Crystal	Space group	Functional	Compression modulus [GPa]
AgPSe	Pnma, No. 62	PET-MAD-S 1.6 (machine-learned potential)	49
ordered Mg0.5Cd0.5Se0.5Te0.5	Cc, No. 9	SevenNet-0+D3(BJ) (machine-learned potential)	44